1. amorphous In-Zn oxide (In:Zn = 5:1), O atom (bonded to 4 In; 2.53 Å from the defect) at an O vacancy holding two H (charge 0; as two H on metals; the missing O was bonded to 3 In; nearest metals In at 2.0 Å, In at 2.3 Å, In at 2.5 Å, Zn at 2.9 Å and In at 3.4 Å): r²SCAN (remark: not checked against measurements; a learned potential made the glass; with the core hole its sign may differ) O 1s binding energy shift in the initial-state approximation, relative to the O mean in the pristine film 0.01 eV, initial-state O 1s core-level binding energy shift relative to the same atom in the defect-free structure -0.47 eV
2. β-Si<sub>3</sub>N<sub>4</sub>(0001) (NH<sub>2</sub>: 6.0 nm⁻², NH: 6.0 nm⁻²), band of the wag of NH2 bonded to Hf and Si (the 2nd highest in wavenumber of 3 such; one mode per cell) at the reacting site after the step N-H* + HfCl4 → N-HfCl3* + HCl, cell covering 1.5 square nanometres: GGA-PBEsol (remark: not checked against measurements; the product may have lower forms) surface-normal component of the infrared intensity per cell 2.4 km/mol